HSE06 predicts that the (100) surface of Sr3V2O8 in C2 (13.1-Å-thick slab) has an electron affinity of 1.97 eV.
GAM predicts that the (100) surface of ordered Mg0.5Zn0.5Se in Pna21 (10.6-Å-thick slab) has an ionization energy of 5.86 eV.
TM gives Pd3S2 in R32 (remark: doubtful: it includes the strain energy of another functional's geometry) an E_f of -0.20 eV/atom.
GAM gives the neutral Zn vacancy (VZn) (3-fold site) in Sr3Pt4Zn4 in Immm (33 atoms per supercell, pure elements as reference) (remark: doubtful: it includes the strain energy of another functional's geometry) an energy of formation of 0.70 eV.